{"compound": "the product complex of the gas-phase ligand exchange RhCl(CO)2 + SiH2I2 → RhI(CO)2 + SiH2ClI", "system": "singlet", "method": "r²SCAN-D4//ωB97X-D3(BJ)", "remark": "not checked against measurements", "H(298 K) − ΣH(free reactants, 298 K) [kJ mol⁻¹]": -135.5}
{"compound": "gas-phase reaction between HfI4 and SiCl2 yielding the insertion product Hf(SiCl2I)I3", "method": "ωB97X-D3(BJ)", "internuclear separation of the reacting Hf–I bond in the first reactant [Å]": 2.64, "Hf–I Mayer bond order in the first reactant (reacting bond)": 1.26, "Hirshfeld partial charge on the Hf atom of the first reactant [e]": 0.39}
{"compound": "gas-phase ion-pair formation e⁻ + SiMe(NC4H8) → Si(NC4H8)⁺ + CH3⁻ + e⁻", "system": "ligand: pyrrolidino", "method": "ωB97M-V//ωB97X-D3(BJ)", "remark": "not checked against measurements", "thermodynamic threshold energy at 0 K [eV]": 9.21}
{"compound": "scission of surface-bound Mo(CH3)Cl3 into surface-bound MoCl3 and CH3 on Mo(111)", "method": "harmonic transition-state theory on r²SCAN+rVV10//rev-vdW-DF2", "remark": "the same calculation in rev-vdW-DF2 missed its lab check on barriers; only an estimate, as no saddle converged; further bonds break past the saddle", "200 °C forward rate constant, log10(k/s⁻¹)": 12.7, "300 °C forward rate constant, log10(k/s⁻¹)": 12.7, "400 °C forward rate constant, log10(k/s⁻¹)": 12.8, "log10 of the reverse rate constant in s⁻¹ at 300 °C, per site at unit coverages": 7.5}
{"compound": "gaseous SeH(vinyl)", "system": "name: hydrido(vinyl)selenium", "method": "B2GP-PLYP-D3(BJ)//ωB97X-D3(BJ)", "remark": "not checked against measurements; the ion is at best metastable", "EA_ad [eV]": -0.80, "vertical detachment energy (VDE) of the anion [eV]": 1.07}
{"compound": "gaseous MoMe(CO)2⁻", "system": "triplet, anion of: dicarbonyl(methyl)molybdenum", "method": "B2GP-PLYP-D3(BJ)//ωB97X-D3(BJ)", "remark": "a ground state's spin is unsure", "ΔE_elec(singlet − triplet) [eV]": -0.19}
{"compound": "Lu/Nb co-substituted HfO2 (monoclinic, P21/c) with cation fractions of 6.25% and 6.25%, respectively", "system": "stress-free, one quasi-random Hf28Lu2Nb2O64 cell", "method": "r²SCAN+rVV10", "⟨Z*⟩ of Lu [e]": 3.86, "⟨Z*⟩ of Hf [e]": 5.17, "⟨Z*⟩ of Nb [e]": 6.18, "⟨Z*⟩ of O [e]": -2.57}
{"compound": "gas-phase dissociation Zr(OiPr)3 → Zr(OiPr)2 + OiPr", "method": "B2GP-PLYP-D3(BJ)//ωB97X-D3(BJ)", "remark": "not checked against measurements; a ground state's spin is unsure", "bond cleavage energy at 0 K [eV]": 5.39}
{"compound": "N-decorated O vacancy near the interface of amorphous Al2O3 on amorphous InGaZn4O7", "system": "2.2 Å into the amorphous InGaZn4O7 from interface 1", "method": "HISS", "remark": "one site in one model; the passivant doesn't stay bonded at the defect; includes a wider rearrangement of the stack; the same calculation in HSE06 missed its lab check", "thermodynamic charge-state transition energy (+4/+3) measured from the valence band top of amorphous InGaZn4O7 [eV]": 1.11}
{"compound": "gas-phase dissociation SiMe3(StBu)⁺ → SiMe2(StBu) + CH3⁺", "method": "ωB97M-V//ωB97X-D3(BJ)", "remark": "not checked against measurements", "dissociation energy at 0 K [eV]": 5.51}
{"compound": "antiparallel bilayer of H-MoTe2 with its upper layer shifted 5/12 of the cell's long diagonal from AbA AcA stacking", "system": "sites lettered from the bottom, anions in capitals, AbA BaB is at 1/3", "method": "r²SCAN+rVV10", "remark": "not checked against measurements", "relative stacking energy (AbA BaB set to zero) [meV per unit cell]": 15.32, "distance from the top atomic plane of the lower layer to the bottom atomic plane of the upper layer [Å]": 3.614}
{"compound": "m-ZrO2(-111) hydroxylated with 4.5 bridging OH nm⁻²", "system": "reaction O-H* + Ru(EtCp)2 → O-Ru(EtCp)* + EtCpH (Ru(EtCp)2 = bis(ethylcyclopentadienyl)ruthenium) at a full inhibitor layer of butylphosphonic acid (bound by BuPO3H2 + OH* → PC4H10O3* + H2O; 4.5 per nm²), less one molecule per cell,, 1.33 nm² cell", "method": "rev-vdW-DF2//r²SCAN+rVV10", "remark": "not checked against measurements; from a constrained structure, not a true saddle; the reference layer relaxed to a lower form", "transition-state energy referenced to the reactants at infinite separation [eV]": 4.65, "ΔE‡ (from the adsorbed state) [eV]": 5.55, "ΔE‡ shift of the TS level by the inhibitor (inhibited − uninhibited, best site on each) [eV]": 3.77}